Computed values

optB88-vdW//rev-vdW-DF2 run on CH3CHOH adsorbed on Ru(0001) precovered with 0.6 cymene per nm², 1.59 nm² cell, cymene: p-cymene (remark: the same calculation in rev-vdW-DF2 missed its lab check on clean surfaces) finished: formation energy E_f with respect to gaseous CH₄, H₂O and H₂ = 1.28 eV
optB88-vdW//rev-vdW-DF2 run on CH₃O on I/Mo(321) at an I precoverage of 5.4 atoms/nm², 1.11 nm² cell (remark: the same calculation in rev-vdW-DF2 missed its lab check on clean surfaces) finished: formation energy E_f with respect to gaseous CH₄, H₂O and H₂ = -0.17 eV, ΔΔE_ads vs. clean surface (positive = weaker binding) = 0.76 eV
r²SCAN+rVV10//rev-vdW-DF2 run on Ir(CH2CHCHCH2)Cp adsorbed on Ir(211) precovered with 7.7 CO per nm², 1.82 nm² cell (remark: the same calculation in rev-vdW-DF2 missed its lab check on clean surfaces) finished: formation energy (against Ir(CH2CHCHCH2)Cp(g)) = -3.45 eV, ΔΔE_ads vs. clean surface (positive = weaker binding) = 1.65 eV
optB88-vdW//rev-vdW-DF2 run on atomic H adsorbed on Si-terminated NbSi2(10-12) precovered with 3.9 SiCl per nm², 1.53 nm² cell (remark: the same calculation in rev-vdW-DF2 missed its lab check on clean surfaces) finished: E_f [reference species: H₂(g)] = -0.07 eV, ΔΔE_ads vs. clean surface (positive = weaker binding) = 0.36 eV
r²SCAN+rVV10//rev-vdW-DF2 run on Al(CH₃)F_ads on rhodium (100) (remark: the same calculation in rev-vdW-DF2 missed its lab check) finished: formation energy w.r.t. Al(s) + CH₄(g) + HF(g) + H₂(g) = -3.01 eV
RPBE//rev-vdW-DF2 run on Hf(HF)NF on the mixed hafnium/nitrogen-terminated HfN (100) surface (remark: the same calculation in rev-vdW-DF2 missed its lab check; some starts fell apart, so it may be short-lived) finished: formation energy w.r.t. Hf(s) + HF(g) + NH₃(g) + H₂(g) = -2.22 eV
RPBE//rev-vdW-DF2 run on SiH₂CH₃ on Si-terminated NiSi₂(111) with 9.5 Cl atoms per nm² preadsorbed, 1.15 nm² cell (remark: the same calculation in rev-vdW-DF2 missed its lab check on clean surfaces; the surface itself rearranges; the layer rearranges into a higher form than its reference, and a lower one may exist) finished: formation energy E_f with respect to gaseous CH₄, SiH₄ and H₂ = 2.06 eV, ΔΔE_ads vs. clean surface (positive = weaker binding) = 1.99 eV
optB88-vdW//rev-vdW-DF2 run on HfCpCl2 adsorbed on Si-terminated HfSi(210) (axes b < c < a) (remark: the same calculation in rev-vdW-DF2 missed its lab check) finished: formation energy w.r.t. Hf(s) + CH₄(g) + HCl(g) + H₂(g) = -0.70 eV
HSE run on O vacancy close to the Si(001)/HfSiO₄ interface, 4.0 Å into the amorphous HfSiO4 from interface 1, the upper (001) face of Si against HfSiO4, at a site bonded to 2 Hf + 1 Si, Fermi level at the VBM of Si, against O2 molecules (remark: one site in one model; includes a wider rearrangement of the stack; a nearby site is lower; a lower state of another sort isn't counted; the defect moves or rebonds away from this site; not converged with the cell's size; a lower structure may be missing; not checked against measurements) finished: ΔEf, charge state +2 = 4.31 eV
r²SCAN run on H interstitial near where pseudomorphic In₀.₅Ga₀.₅As meets the (001) face of InP, 3.4 Å into the InP from interface 1, bonded to 1 P at charge +1, bonded to 1 In at charge -1, Fermi level at the VBM of In0.5Ga0.5As, against H2 molecules (remark: one site in one model; not checked against measurements) finished: ΔEf, charge state 0 = 1.66 eV
HISS run on interstitial C near the SiO₂ interfaces with the +c and −c polar faces of 4H-SiC (interface model 3), 1.5 Å into the 4H-SiC from interface 1, the Si face, (0001), of 4H-SiC against SiO2, bonded to 2 C + 1 Si at charge +2, bonded to 1 C + 3 Si at charge -2, Fermi level at the VBM of 4H-SiC, against graphite (remark: one site in one model; its depth differs with its charge; not checked against measurements) finished: ΔEf, charge state -1 = 7.41 eV, ΔEf, charge state -2 = 11.06 eV
optB88-vdW//rev-vdW-DF2 run on adsorbed CH on Al-terminated NiAl(100) (remark: the same calculation in rev-vdW-DF2 missed its lab check) finished: E_form using CH₄ gas and H₂ gas as references = 0.56 eV
HSE run on an In vacancy near the interface of Al2O3 on In-terminated InP(001), 0.2 Å into the InP from interface 1, the upper cation-terminated (001) face of InP against Al2O3, at a site bonded to 3 O + 2 P, Fermi level at the VBM of InP, against tetragonal In (remark: one site in one model; includes a wider rearrangement of the stack; a hybrid's energy for a metal is a doubtful reference; not checked against measurements) finished: ΔEf, charge state +3 = -0.21 eV, ΔEf, charge state 0 = 4.73 eV
r²SCAN+rVV10//rev-vdW-DF2 run on CHCN on the mixed aluminum/ruthenium-terminated RuAl (110) surface (remark: the same calculation in rev-vdW-DF2 missed its lab check; the slab's lower magnetic state isn't used) finished: formation energy E_f with respect to gaseous CH₄, NH₃ and H₂ = 3.45 eV
rev-vdW-DF2 run on Al(C2H5)Cp adsorbed on Al/Cu-terminated η2-CuAl(001) (axes b < c < a) (remark: this method missed its lab check) finished: formation energy E_f with respect to solid aluminum and gaseous CH₄ and H₂ = 6.16 eV
HSE run on hydrogen interstitial defect in amorphous In-Ga-Mg oxide of metal composition In:Ga:Mg = 1:1:1, mean over sites, Fermi level at the conduction band minimum, against ½H2 (remark: a learned potential made the glass; not checked against measurements) finished: ΔEf (charge +1) = -0.26 eV, E_form at charge -1 (only hydride sites included at charge -1) = 0.81 eV
r²SCAN run on O_i in the interfacial region of Si₂N₂O on Si(001), 0.6 Å into the Si from interface 2, bonded to 2 Si at charge 0, bonded to 2 Si at charge -2, Fermi level at the VBM of Si, against O2 molecules (remark: one site in one model; its rebonding leaves an atom further out short of a bond; the defect moves or rebonds away from this site; not checked against measurements) finished: ΔEf, charge state -2 = -0.53 eV
HSE run on H interstitial near the interfaces of a ZrO₂/SiO₂/Si(001) gate stack, 0.7 Å into the amorphous SiO2 from interface 2, the first interface of SiO2 with ZrO2, bonded to 1 O at charge +1, bonded to 2 Zr at charge -1, Fermi level at the VBM of Si, against H2 molecules (remark: one site in one model; the H stays a proton, with its electrons on the stack's own atoms; not checked against measurements) finished: ΔEf, charge state 0 = 1.03 eV